Calculated properties

luzonite Ga0.75Al0.25As in P-43m, no. 215, Sr_Al, ordered alloy
functional: r2SCAN
remark: this charge state isn't settled
strontium Bader net charge at a total defect charge of +1: 1.39 e

HfSiO4 in I41/amd, Sr on Hf's site
functional: r2SCAN
strontium Bader net charge at a total defect charge of 0: 1.61 e
strontium Bader net charge at a total defect charge of -2: 1.61 e